{"compound": "TiCrCl6", "space_group": "C2", "system": "sheet, 1 layer", "method": "LDA", "WF [eV]": 5.43}
{"compound": "1T-TiSe2", "space_group": "P-3m1", "system": "sheet, 4 layers", "method": "r²SCAN+rVV10", "WF [eV]": 5.51}
{"compound": "NbTiZrN₃", "space_group": "No. 44", "system": "(010) surface, 8.9-Å-thick slab", "method": "PBE", "WF [eV]": 2.66}
{"compound": "NiAs-type NiSe", "system": "(101̄0) surface, 6.3-Å-thick slab", "method": "r2SCAN", "WF [eV]": 5.20}
{"compound": "TiSeTe", "space_group": "No. 160", "system": "two-dimensional (2D) nanosheet, 3-layer-thick film", "method": "LDA", "WF [eV]": 5.57}
{"compound": "LaLuTe₆", "space_group": "No. 38", "system": "two-dimensional (2D) nanosheet, 1L", "method": "PBE+D3(BJ)", "remark": "doubtful", "WF [eV]": 4.86}
{"compound": "Li3Al2", "system": "(10-11) film, about 11 Å thick ({411} on the underlying cubic axes), with Zn for the outermost Li", "method": "PBE+D3", "WF [eV]": 3.79}
{"compound": "CuAgSrSi", "space_group": "No. 160", "system": "(112̄0) surface, 8.4-Å-thick slab", "method": "PBEsol", "WF [eV]": 3.23}
{"compound": "IrLaP", "space_group": "No. 109", "system": "(110) surface, 7.3-Å-thick slab", "method": "r²SCAN+D3(BJ)-ATM", "WF [eV]": 3.34}
{"compound": "GaInSe₃", "system": "Pb-on-In substitution in a sheet, 14.3% Pb-doped", "method": "rev-vdW-DF2", "remark": "doubtful", "WF [eV]": 5.83}
{"compound": "Pt₂ZrY", "space_group": "No. 38", "system": "(010) surface, 7.0-Å-thick slab", "method": "PW91", "WF [eV]": 3.02}
{"compound": "Zn₂NCl", "space_group": "No. 160", "system": "two-dimensional (2D) nanosheet, 3-layer-thick film", "method": "revTPSS", "remark": "doubtful: the k-mesh, or the interpolation on it, may be too coarse", "WF [eV]": 3.37}
{"compound": "NbPS", "space_group": "No. 71", "system": "(001) surface, 5.9-Å-thick slab", "method": "PBE", "WF [eV]": 5.16}
{"compound": "ZrTi5N6", "space_group": "C2/m", "system": "(100) surface, 19.2 Å film", "method": "vdW-DF-C09", "WF [eV]": 3.01}
{"compound": "δ′-Al₃Li", "space_group": "No. 221", "system": "(111) surface, 16.3-Å-thick slab", "method": "PBE+D3(BJ)", "WF [eV]": 3.91}
{"compound": "C54-TiSi₂", "system": "(001) surface, 6.4-Å-thick slab", "experiment": "TiSi2 (Fddd): work function = 3.95 eV", "method": "PW91", "WF [eV]": 3.81}
{"compound": "full-Heusler Co₂CrSi", "system": "(110) surface, 5.9-Å-thick slab", "method": "PBEsol", "WF [eV]": 4.80}
{"compound": "Ni₂Ge", "space_group": "No. 62", "system": "(001) surface, 10.9-Å-thick slab", "method": "PBE", "WF [eV]": 4.51}
{"compound": "Mo2C", "space_group": "Pbcn", "system": "(001) surface, 7.8 Å film", "experiment": "Mo2C (phase not stated): work function = 4.74 eV", "method": "PBEsol", "WF [eV]": 3.74}
{"compound": "NiMo", "system": "film, in (001) orientation,, film thickness ca. 11 Å, Miller indices {001} referred to the underlying tetragonal lattice", "method": "PBEsol", "WF [eV]": 4.30}
{"compound": "La2BiO2", "space_group": "I4/mmm", "system": "(100) surface, 8.2 Å film", "method": "r2SCAN", "WF [eV]": 2.83}
{"compound": "NiCoSi₄", "space_group": "No. 12", "system": "(100) surface, 18.5-Å-thick slab", "method": "PBE", "WF [eV]": 4.90}
{"compound": "Al₄TaTi", "space_group": "No. 38", "system": "(010) surface, 9.7-Å-thick slab", "method": "PBEsol", "WF [eV]": 4.37}
{"compound": "CoFe₃B₂", "space_group": "No. 42", "system": "(110) surface, 7.2-Å-thick slab", "method": "LDA", "WF [eV]": 4.41}